Mo(110) slab, film 4.4 angstroms in thickness | DFT-r2SCAN (remark: doubtful: it includes the strain energy of another functional's geometry) | γ$_{surf}$: 2.91 J/m^2 [experimental value: Mo (Im-3m): mean surface energy 1.96 J/m² (solid-vapor, at the melting point)]
CuO, (101) film, about 8 Å thick, with Se for the outermost O | DFT-r2SCAN | density of states within about 0.2 eV of the Fermi energy: 0.327 states/eV per atom | spin polarization around the Fermi energy: -0.82 % | highest spin magnetic moment among all atomic sites: 0.520 Bohr magnetons
cubic CsKAgSbCl$_{6}$ (F-43m) | DFT-PBE (remark: doubtful: it includes the strain energy of another functional's geometry) | enthalpy of mixing ΔH$_{mix}$ from the Fm-3m end members Cs$_{2}$AgSbCl$_{6}$ and K$_{2}$AgSbCl$_{6}$: 0.887 meV per atom
trigonal ZrTi$_{2}$N$_{3}$(10-10) slab (P-3m1), film 10.6 angstroms in thickness | DFT-r2SCAN | average nearest-neighbour interatomic distance: 2.055 Å | z$_{max}$ − z$_{min}$ of the slab's atomic positions: 9.474 Å | minimum nearest-neighbour distance: 1.948 Å